Calculated properties

adsorbed H atom adjacent to vanadium substituting for Mo in an isolated 2H-MoTe2 monolayer
functional: HSE
remark: the same atoms are lower as another defect; not checked against measurements
binding energy for neutral defects (energy released on pairing): 1.04 eV

Nb on Mo's site beside O on S's site in free-standing monolayer 2H-MoS2
functional: r2SCAN+rVV10
remark: not checked against measurements
binding energy for neutral defects (energy released on pairing): 0.32 eV